r2SCAN predicts that an H atom (neighbours Ga at 1.68 Å (which has 3 O), In at 1.93 Å (4 O); nearest O at 2.54 and 2.72 Å) at an O vacancy holding two H (charge +2; as one H on metal and a hydroxyl; the missing O was bonded to 2 In and 1 Ga; nearest metals Ga at 1.8 Å, In at 2.0 Å, In at 2.3 Å, In at 3.2 Å and In at 3.5 Å) in amorphous In-Ga-Zn oxide (In:Ga:Zn = 10:1:1) (remark: such values missed their lab check, which had only other elements; a learned potential made the glass) has a quadrupole coupling C_Q of ²H of 0.074 MHz and a field-gradient asymmetry η of 0.23.